DFT results

* Na2Si25C24H15I (P1, #1): derived from HSE06, and from the study of self-trapping (r2SCAN+rVV10, with the carrier's self-interaction removed), with any spin-orbit correction theoretical energy gap, corrected for any spin-orbit coupling, minus the depth of the self-trapped hole (STH) state measured from the VBM 1.55 eV
* Cs2CuAlCl6 (C2/c, #15): derived from HSE06, and from the study of self-trapping (r2SCAN, with the carrier's self-interaction removed), with any spin-orbit correction theoretical energy gap, corrected for any spin-orbit coupling, minus the depth of the self-trapped hole (STH) state measured from the VBM 2.51 eV